Formula  Symmetry  System  Method  Remark  Result
orthorhombic ZrBiAgS₄ (011)  Imma  top layer a half layer of Bi, then Ag, from the bulk band edges  r²SCAN  -  electron affinity 4.16 eV
C6H5K2NaO7  P-1  (010) surface, ending in K over 2 O  r2SCAN+rVV10  -  filled surface states above valence top 0.10 eV; tensile surface stress averaged over directions 0.0 N/m
trigonal Zn₂CaAs₂  P3̄m1  cobalt-for-zinc substitution  r2SCAN with HSE06 band edges  -  unpaired electrons (charge 0) 3; unpaired electrons (charge -1) 2
monoclinic MgP₂O₆  C2/c  -  r²SCAN  -  volume 11.8 Å³ per atom
rhombohedral AgNO₃  R3c  neutral silver vacancy, Ag-rich  r²SCAN  -  unrelaxed formation energy 1.35 eV; change of net moment 1 μB
hexagonal Na₃As  P6₃/mmc  nitrogen-for-arsenic substitution, at the allowed chemical potentials that minimize its formation energy  r2SCAN with HSE06 band edges  further charges may be stable  formation energy with Fermi level in mid gap 2.29 eV
BiRhSe  P213  neutral Rh vacancy, Rh-rich  r²SCAN  -  formation energy 2.45 eV
Ba5Si2N6  P212121  Co on Si's site, site 4a at 0.19 0.63 0.81  r2SCAN with HSE06 band edges  further charges may be stable  transition level above valence band (+2/+1) 0.55 eV; transition level below conduction band (+2/+1) 1.92 eV; transition level above valence band (+1/0) 1.22 eV; transition level below conduction band (+1/0) 1.25 eV; transition level above valence band (0/-1) 1.55 eV; transition level below conduction band (0/-1) 0.93 eV
rhombohedral CuHPO₄ (101̄1)  R3̄  top layer Cu, then HO₄  r²SCAN  -  outer atoms move out from slab middle (Cu) -0.55 Å
cubic Zn₃Hf₃N  Fd3̄m  dilute solid solution of cobalt  r²SCAN  it replaces Zn; with a chemical potential of -0.34 eV for the replaced atom  heat of solution from its element -0.20 eV
AuGeAs  C2  Se on As's site, in the growth that favours it most  r2SCAN with HSE06 band edges  -  formation energy with Fermi level in mid gap 0.35 eV
tetragonal B₂CS  I4̄2d  carbon vacancy  r2SCAN with HSE06 band edges  further charges may be stable  unpaired electrons (charge +2) 0.00; unpaired electrons (charge 0) 0.00; unpaired electrons (charge -1) 1; unpaired electrons (charge -2) 0.00
Y(SeO3)F  P21/m  Cl on O's site, site 2e at 0.08 0.25 0.48  r2SCAN with HSE06 band edges  -  transition level above valence band (+1/0) 2.25 eV; transition level below conduction band (+1/0) 3.25 eV; transition level above valence band (0/-1) 3.17 eV; transition level below conduction band (0/-1) 2.32 eV
Na3AsS3  P213  As on S's site, in the growth that favours it most  r2SCAN with HSE06 band edges  -  formation energy with Fermi level at valence band top (charge +3) -0.28 eV; formation energy with Fermi level at valence band top (charge +2) -0.23 eV; formation energy with Fermi level at valence band top (charge +1) 0.23 eV; formation energy with Fermi level at valence band top (charge 0) 1.54 eV; formation energy with Fermi level at valence band top (charge -1) 3.14 eV
orthorhombic Pb₂Pt₃Se₂ (110)  Cmcm  top layer Se, then Pb  r²SCAN  -  outer atoms move out from slab middle (Se) -0.09 Å
Cu4CdZnSn2S8  P-42m  (102) surface, ending in half a plane of S over Cu2CdSnS4  r²SCAN  -  work function 5.46 eV
orthorhombic Ba₇Ge₆ (010)  Pnma  top layer a half layer of Ba, then Ba and Ge  r²SCAN  -  work function 2.37 eV
Heusler SnNi₂Sc (111)  -  top layer a half layer of Sc, then Ni  r²SCAN  -  work function 2.93 eV
monoclinic ZnGaInO₄  P2/m  lithium–vacancy defect pair (Li_Zn–V_O), long-range-ordered alloy  HSE06  -  binding energy (positive if they attract) (Li_Zn(-1) + v_O(+2) → Li_Zn–v_O(+1)) 0.80 eV; binding energy (positive if they attract) (Li_Zn(-1) + v_O(0) → Li_Zn–v_O(-1)) 0.12 eV
titanite-type CaGe₂O₅  C2/c  calcium vacancy  r2SCAN with HSE06 band edges  -  transition level above valence band (+2/+1) 0.18 eV; transition level below conduction band (+2/+1) 4.45 eV; transition level above valence band (-1/-2) 1.60 eV; transition level below conduction band (-1/-2) 3.03 eV
Ba3ZnO4  R-3c  (10-11) surface, ending in half a plane of O over Ba, from the bulk band edges  HSE06  -  ionization potential 4.65 eV
ThNiSn  F-43m  (100) surface, ending in Ni over ThSn, from the bulk band edges  HSE06  -  ionization potential 4.21 eV
orthorhombic ordered ZnTe₀.₈S₀.₂  Imm2  iron-for-zinc substitution, 2a (0, 0, 0)  r2SCAN+rVV10 with HSE06 band edges  -  unpaired electrons (charge +1) 5; unpaired electrons (charge 0) 4; unpaired electrons (charge -1) 3
tetragonal Fe₂Ba₃O₆ (001)  I4/mmm  top layer O, then Ba  r2SCAN+U  -  surface energy 0.44 J/m²
orthorhombic Si₂N₂O  -  diffusion of interstitial nickel, q = +1, unpaired electrons: 1  RPA+ on r2SCAN's orbitals  this method missed its lab check  migration barrier (along [0 0 1]) 0.15 eV
hexagonal Ta₇Cu₃O₁₉  P6₃/m  -  r²SCAN  -  nearest neighbours (Cu–O) 1.87 Å; nearest neighbours (Ta–O) 1.90 Å
tetragonal Mg₂BaSi₂ (001)  I4/mmm  top layer a half layer of Ba, then Si  r²SCAN  -  surface energy 0.83 J/m²
2H-FeAgO₂ (101̄0)  -  top layer AgO₂, then 2 Fe  r2SCAN+U  -  outer atoms move out from slab middle (O) -0.07 Å; outer atoms move out from slab middle (Ag) -0.04 Å
monoclinic Ba₂GeAs₂ (001)  P2₁/c  top layer Ge, then Ba, from the bulk band edges  HSE06  -  ionization potential 3.32 eV
Y2Mo3O12  Pba2  Zr on Y's site, site 4c at 0.19 0.5 0.47  r2SCAN with HSE06 band edges  further charges may be stable  zero phonon line (hole capture at charge 0) 3.72 eV; relaxation energy (hole capture at charge 0) 1.09 eV; mean phonon energy (hole capture at charge 0) 84 meV; lower bound on the Huang Rhys factor (hole capture at charge 0) 12.9; classical barrier to nonradiative capture (hole capture at charge 0) 1.58 eV; emission peak if radiative (hole capture at charge 0) 2.63 eV
orthorhombic Al₂Ca₂O₅  Fmmm  fluorine-for-oxygen substitution, 8f site at (0.25, 0.25, 0.25)  r2SCAN with HSE06 band edges  further charges may be stable  emission width at 300 K (hole capture at charge -1) 0.79 eV
ZrCuSiAs  P4/nmm  dilute P solute  r²SCAN  it replaces As  heat of solution at saturation 0.28 eV; change of volume -3.7 Å³ per solute atom